Computed values

Formula & Symmetry & System & Theory & Theoretical band gap [eV] \\
\hline
FrRb$_3$I$_4$ (francium rubidium iodide) & Cmmm, orthorhombic & fixed FrK$_3$I$_4$ cell & DFT-HSE06 & 4.9 \\
SrZnAsI & R$\bar{3}$m, rhombohedral & - & HSE06+D3(BJ) & 1.4 \\
CrAu$_5$ intermetallic & Cmmm, orthorhombic & under biaxial strain of -2.25% in the (001) plane & DFT-HSE06 & 0.0 \\
Mg2SnS3O & Cm & - & vdW-DF-cx & 0.3 \\